Task: estimate the r²SCAN result for 4H-zinc sulphide (+0.8% uniaxial strain parallel to [0001]).
Answer: energy relative to the unstrained structure 0.398 meV per atom and uniaxial stress (+ tensile, − compressive) 1.006 GPa

Q: What does r²SCAN give for rhombohedral platinum nickel silicide PtNiSi4 (space group R-3m)?
A: The ΔHf is -0.36 eV per atom.